DFT results

* calcium magnesium silicide (Pnma), (112) slab: r²SCAN surface energy per unit area 0.95 J m⁻²
* BaCuAgBiSb (P4/nmm): r²SCAN+rVV10 density ρ 8.14 g/cc, atomisation energy per atom 3.49 eV/atom, Fermi-level density of states 0.31 per eV per atom
* Rb₂NpO₄ (I4/mmm): r²SCAN+U max. atomic moment 0.96 Bohr magnetons, magnetic polarization J 0.00 T, energy gain of the FM state over the most stable alternative spin configuration -14 meV per magnetic atom
* Sc₅Co₂Ir (I4/mcm), (102) slab: r²SCAN vacuum work function 3.55 eV
* AgMg₂AlTe₄ (I4̄2m): HSE06 with spin-orbit coupling where it matters, averaged at 300 K, over all directions ⟨mh*⟩ (HSE06) 0.83 m_e
* Nb₄CoSi (P4/mcc), (211) slab: r²SCAN (remark: on (211), next to Nb) r2SCAN activation energy for dissociation of adsorbed N₂ 0.87 eV
* Cd5Te4S (R3m), (11-20) surface: r²SCAN+rVV10 surface energy per unit area 0.35 J m⁻²
* Ni₃Pd₄ (C2/m): r²SCAN max. atomic moment 1.06 Bohr magnetons, magnetic polarization J 0.49 T, magnitude of the spin polarisation of the Fermi-level density of states 73 %, energy gain of the FM state over the most stable alternative spin configuration 41 meV per magnetic atom
* Hg₁₆Cd₁₆O₃₁Se (Cm): r²SCANh calculated Eg^SOC 1.66 eV, density ρ 8.83 g/cc, decomposition energy ΔEd (compound minus competing phases) 34 meV atom⁻¹
* Ba₂CrO₄ (P2₁/c), (101̄) slab: r²SCAN surface energy per unit area 0.72 J m⁻²
* V2Rh5Ge (P4/mmm), (111) surface: r²SCAN surface energy per unit area 2.24 J m⁻²
* Ba2CaTeO6 (Fm-3m), (100) surface: r²SCAN surface energy per unit area 1.18 J m⁻²